molybdenum substituted for nickel at the coincidence interface of NiAl(110) and oxygen-terminated alpha-quartz SiO2(0001), substituting on the most compressed Ni site, one solute atom per 1.74 nm², matched at 15:8 surface cells, rotated by 30°, SiO2 strained by 2.9% and 0.8% / r²SCAN (remark: not checked against measurements; an idealized interface, with no sites tried inside the SiO2; the partner has distorted) / segregation energy E_seg (zero: solute substituting in bulk NiAl, negative: bound): -0.34 eV